Calculated properties

According to r²SCAN, SrAu$_2$ZnGa$_2$ [P-3m1] has an elastic tensor component C$_{11}$ of 146 GPa, an elastic tensor component C$_{12}$ of 89.1 GPa, an elastic tensor component C$_{13}$ of 33.4 GPa, an elastic tensor component C$_{33}$ of 103 GPa, an elastic tensor component C$_{44}$ of 17.0 GPa and an elastic tensor component C$_{14}$ of 6.2 GPa.
According to r²SCAN, YScO$_2$Te [P2$_1$/m] has an elastic tensor component C$_{46}$ of -13.0 GPa.
According to r²SCAN, Ba$_3$PdZn [P2$_1$/m] has an elastic tensor component C$_{44}$ of 8.9 GPa, an elastic tensor component C$_{55}$ of 8.4 GPa, an elastic tensor component C$_{66}$ of 5.5 GPa, an elastic tensor component C$_{15}$ of 0.1 GPa, an elastic tensor component C$_{25}$ of 0.2 GPa and an elastic tensor component C$_{35}$ of -2.1 GPa.
At the r²SCAN level, Ca$_4$Mg [C2/m] shows an elastic tensor component C$_{11}$ of 33.4 GPa, an elastic tensor component C$_{12}$ of 15.2 GPa, an elastic tensor component C$_{13}$ of 11.0 GPa, an elastic tensor component C$_{22}$ of 31.1 GPa, an elastic tensor component C$_{23}$ of 15.7 GPa and an elastic tensor component C$_{33}$ of 33.4 GPa.
At the r²SCAN level, Y5Pd2As [I4/mcm] shows an elastic tensor component C$_{11}$ of 107 GPa, an elastic tensor component C$_{12}$ of 49.4 GPa, an elastic tensor component C$_{13}$ of 68.8 GPa, an elastic tensor component C$_{33}$ of 72.4 GPa, an elastic tensor component C$_{44}$ of 40.3 GPa and an elastic tensor component C$_{66}$ of 28.5 GPa.
According to r²SCAN, Sc$_3$CoCu [Fmmm] has an elastic tensor component C$_{44}$ of 20.8 GPa, an elastic tensor component C$_{55}$ of 19.8 GPa and an elastic tensor component C$_{66}$ of 9.9 GPa.
At the r²SCAN level, Lu$_2$In [P6$_3$/mmc] shows an elastic tensor component C$_{11}$ of 114 GPa, an elastic tensor component C$_{12}$ of 62.0 GPa, an elastic tensor component C$_{13}$ of 25.5 GPa, an elastic tensor component C$_{33}$ of 123 GPa and an elastic tensor component C$_{44}$ of 41.1 GPa.
According to r²SCAN, CaLa$_2$TiO$_6$ [R-3] has an elastic tensor component C$_{15}$ of -21.2 GPa.
According to r2SCAN+rVV10, C$_{10}$H$_{11}$BrO$_3$ [Cc] has an elastic tensor component C$_{46}$ of 0.2 GPa.
At the r2SCAN+U level, KNiP$_3$O$_9$ [R3] shows an elastic tensor component C$_{15}$ of -2.6 GPa.
According to r²SCAN, Ta$_6$W [R-3] has an elastic tensor component C$_{11}$ of 322 GPa, an elastic tensor component C$_{12}$ of 170 GPa, an elastic tensor component C$_{13}$ of 162 GPa, an elastic tensor component C$_{33}$ of 314 GPa, an elastic tensor component C$_{44}$ of 71.5 GPa and an elastic tensor component C$_{14}$ of 3.9 GPa.
At the r²SCAN level, Y4CuGe8 [Pmm2] shows an elastic tensor component C$_{44}$ of 53.6 GPa, an elastic tensor component C$_{55}$ of 62.1 GPa and an elastic tensor component C$_{66}$ of 66.4 GPa.
According to r²SCAN, LaY2Pd4Ga2 [C2/m] has an elastic tensor component C$_{46}$ of 6.0 GPa.
At the r2SCAN+rVV10 level, C5H8LiNO4 [P1] shows an elastic tensor component C$_{11}$ of 83.0 GPa, an elastic tensor component C$_{12}$ of 29.3 GPa, an elastic tensor component C$_{13}$ of 23.8 GPa, an elastic tensor component C$_{22}$ of 88.0 GPa, an elastic tensor component C$_{23}$ of 18.0 GPa and an elastic tensor component C$_{33}$ of 35.9 GPa.
According to r²SCAN, magnesium perchlorate [P2$_1$/c] has an elastic tensor component C$_{46}$ of 5.1 GPa.
At the r²SCAN level, Y$_2$Ag$_3$BiS$_6$ [C2/m] shows an elastic tensor component C$_{44}$ of 15.4 GPa, an elastic tensor component C$_{55}$ of 25.4 GPa, an elastic tensor component C$_{66}$ of 22.8 GPa, an elastic tensor component C$_{15}$ of 7.0 GPa, an elastic tensor component C$_{25}$ of 3.6 GPa and an elastic tensor component C$_{35}$ of 13.8 GPa.